Calculated properties

With r2SCAN+rVV10, we obtain for Ba2 S1 Se3 [P1] a bulk modulus divided by modulus of rigidity of 2.77, a longitudinal sound velocity of 3.39 km/s, a transverse sound velocity of 1.67 km/s, a Debye sound velocity vD of 1.88 km/s, a Debye temp. of 176 K and a theoretical minimum κL of 0.37 W/mK.

Calculations on Cu4 Si4 Y1 Zr1 [P4/mmm] with r²SCAN (remark: metallic, and in good metals electrons carry most of the heat) yield a bulk modulus divided by modulus of rigidity of 1.71, a longitudinal sound velocity of 6.37 km/s, a transverse sound velocity of 3.65 km/s, a Debye sound velocity vD of 4.05 km/s, a Debye temp. of 491 K and a theoretical minimum κL of 1.3 W/mK.

Calculations on Ag1 In1 S2 [R-3m] with r²SCAN yield a bulk modulus divided by modulus of rigidity of 3.66, a longitudinal sound velocity of 4.18 km/s, a transverse sound velocity of 1.87 km/s, a Debye sound velocity vD of 2.11 km/s, a Debye temp. of 232 K and a theoretical minimum κL of 0.60 W/mK. When Ag1 In1 S2 (chalcopyrite, I-42d) is measured, the Debye temperature is 201 K.

Calculations on B2 O5 Sn2 [P1] with r²SCAN yield a bulk modulus divided by modulus of rigidity of 1.57, a longitudinal sound velocity of 4.43 km/s, a transverse sound velocity of 2.60 km/s, a Debye sound velocity vD of 2.88 km/s, a Debye temp. of 365 K and a theoretical minimum κL of 0.97 W/mK.

Calculations on Ca2 Ni1 O6 V1 [P2₁/m] with r2SCAN+U yield a bulk modulus divided by modulus of rigidity of 2.34, a longitudinal sound velocity of 7.67 km/s, a transverse sound velocity of 4.00 km/s, a Debye sound velocity vD of 4.48 km/s, a Debye temp. of 607 K and a theoretical minimum κL of 1.8 W/mK.

With r²SCAN, we obtain for Ca3Fe2N4 [Imm2] a bulk modulus divided by modulus of rigidity of 2.47, a longitudinal sound velocity of 6.07 km/s, a transverse sound velocity of 3.11 km/s, a Debye sound velocity vD of 3.49 km/s, a Debye temp. of 410 K and a theoretical minimum κL of 1.1 W/mK.

With r²SCAN, we obtain for Ga1 Ni8 [I4/mmm] (remark: metallic, and in good metals electrons carry most of the heat) a bulk modulus divided by modulus of rigidity of 2.22, a longitudinal sound velocity of 6.04 km/s, a transverse sound velocity of 3.21 km/s, a Debye sound velocity vD of 3.58 km/s, a Debye temp. of 483 K and a theoretical minimum κL of 1.4 W/mK.

With r²SCAN, we obtain for Pt2 Rh1 [Immm] (remark: metallic, and in good metals electrons carry most of the heat) a bulk modulus divided by modulus of rigidity of 2.50, a longitudinal sound velocity of 4.54 km/s, a transverse sound velocity of 2.32 km/s, a Debye sound velocity vD of 2.60 km/s, a Debye temp. of 314 K and a theoretical minimum κL of 0.84 W/mK.

With r²SCAN, we obtain for Al3 Au4 In1 Y2 [P-4m2] (remark: metallic, and in good metals electrons carry most of the heat) a bulk modulus divided by modulus of rigidity of 3.37, a longitudinal sound velocity of 3.97 km/s, a transverse sound velocity of 1.83 km/s, a Debye sound velocity vD of 2.06 km/s, a Debye temp. of 225 K and a theoretical minimum κL of 0.57 W/mK.

With r2SCAN+rVV10, we obtain for Ba2 Ca1 La1 S4 [P2/m] (remark: metallic, and in good metals electrons carry most of the heat) a bulk modulus divided by modulus of rigidity of 1.74, a longitudinal sound velocity of 4.92 km/s, a transverse sound velocity of 2.81 km/s, a Debye sound velocity vD of 3.12 km/s, a Debye temp. of 306 K and a theoretical minimum κL of 0.64 W/mK.

Calculations on Zr2CoNiIr2Al2 [P-4m2] with r²SCAN (remark: metallic, and in good metals electrons carry most of the heat) yield a bulk modulus divided by modulus of rigidity of 2.88, a longitudinal sound velocity of 5.23 km/s, a transverse sound velocity of 2.55 km/s, a Debye sound velocity vD of 2.86 km/s, a Debye temp. of 345 K and a theoretical minimum κL of 0.94 W/mK.

Calculations on Ge1 S4 Sn3 [Pm] with r2SCAN+rVV10 yield a bulk modulus divided by modulus of rigidity of 1.43, a longitudinal sound velocity of 3.57 km/s, a transverse sound velocity of 2.15 km/s, a Debye sound velocity vD of 2.37 km/s, a Debye temp. of 246 K and a theoretical minimum κL of 0.53 W/mK.

Calculations on Al2 Ba3 Sn4 [C2/m] with r²SCAN (remark: metallic, and in good metals electrons carry most of the heat) yield a bulk modulus divided by modulus of rigidity of 1.55, a longitudinal sound velocity of 3.63 km/s, a transverse sound velocity of 2.14 km/s, a Debye sound velocity vD of 2.37 km/s, a Debye temp. of 221 K and a theoretical minimum κL of 0.43 W/mK.

Calculations on Al1 Ga3 Zr4 [Pmm2] with r²SCAN (remark: metallic, and in good metals electrons carry most of the heat) yield a bulk modulus divided by modulus of rigidity of 1.63, a longitudinal sound velocity of 5.81 km/s, a transverse sound velocity of 3.37 km/s, a Debye sound velocity vD of 3.74 km/s, a Debye temp. of 414 K and a theoretical minimum κL of 0.97 W/mK.

With r2SCAN+rVV10, we obtain for Ba3 Cs2 Cu2 S10 Sb2 [C2/m] a bulk modulus divided by modulus of rigidity of 1.99, a longitudinal sound velocity of 3.61 km/s, a transverse sound velocity of 1.98 km/s, a Debye sound velocity vD of 2.21 km/s, a Debye temp. of 221 K and a theoretical minimum κL of 0.48 W/mK.

Calculations on SrRhIrO6 [P312] with r²SCAN yield a bulk modulus divided by modulus of rigidity of 2.59, a longitudinal sound velocity of 4.97 km/s, a transverse sound velocity of 2.51 km/s, a Debye sound velocity vD of 2.81 km/s, a Debye temp. of 348 K and a theoretical minimum κL of 0.96 W/mK.

With r²SCAN, we obtain for YNi5Zn7 [Imm2] (remark: metallic, and in good metals electrons carry most of the heat) a bulk modulus divided by modulus of rigidity of 2.40, a longitudinal sound velocity of 5.08 km/s, a transverse sound velocity of 2.63 km/s, a Debye sound velocity vD of 2.94 km/s, a Debye temp. of 369 K and a theoretical minimum κL of 1.0 W/mK.

Calculations on Sr2MgWO6 [Fm-3m] with r²SCAN yield a bulk modulus divided by modulus of rigidity of 1.56, a longitudinal sound velocity of 6.48 km/s, a transverse sound velocity of 3.81 km/s, a Debye sound velocity vD of 4.23 km/s, a Debye temp. of 544 K and a theoretical minimum κL of 1.5 W/mK.

With r²SCAN, we obtain for B4 Nd2 Ni5 [C2/m] (remark: metallic, and in good metals electrons carry most of the heat) a bulk modulus divided by modulus of rigidity of 2.09, a longitudinal sound velocity of 5.80 km/s, a transverse sound velocity of 3.14 km/s, a Debye sound velocity vD of 3.50 km/s, a Debye temp. of 451 K and a theoretical minimum κL of 1.3 W/mK.

Calculations on Ir1 Pd1 [Pmmn] with r²SCAN (remark: metallic, and in good metals electrons carry most of the heat) yield a bulk modulus divided by modulus of rigidity of 2.24, a longitudinal sound velocity of 4.99 km/s, a transverse sound velocity of 2.64 km/s, a Debye sound velocity vD of 2.95 km/s, a Debye temp. of 360 K and a theoretical minimum κL of 0.96 W/mK.

Calculations on Au3 La4 Pd1 [Pmm2] with r²SCAN (remark: metallic, and in good metals electrons carry most of the heat) yield a bulk modulus divided by modulus of rigidity of 4.41, a longitudinal sound velocity of 3.09 km/s, a transverse sound velocity of 1.29 km/s, a Debye sound velocity vD of 1.46 km/s, a Debye temp. of 144 K and a theoretical minimum κL of 0.35 W/mK.

With r²SCAN, we obtain for C1 Sc1 Sn1 Y2 [P4/mmm] (remark: metallic, and in good metals electrons carry most of the heat) a bulk modulus divided by modulus of rigidity of 1.28, a longitudinal sound velocity of 5.92 km/s, a transverse sound velocity of 3.66 km/s, a Debye sound velocity vD of 4.04 km/s, a Debye temp. of 430 K and a theoretical minimum κL of 0.94 W/mK.

With r²SCAN, we obtain for NASICON CuTi₂(PO₄)₃ a bulk modulus divided by modulus of rigidity of 2.50, a longitudinal sound velocity of 7.76 km/s, a transverse sound velocity of 3.96 km/s, a Debye sound velocity vD of 4.44 km/s, a Debye temp. of 573 K and a theoretical minimum κL of 1.6 W/mK.

With r²SCAN, we obtain for Li3TaO4 [I4/mmm] a bulk modulus divided by modulus of rigidity of 1.12, a longitudinal sound velocity of 6.50 km/s, a transverse sound velocity of 4.15 km/s, a Debye sound velocity vD of 4.56 km/s, a Debye temp. of 655 K and a theoretical minimum κL of 1.9 W/mK.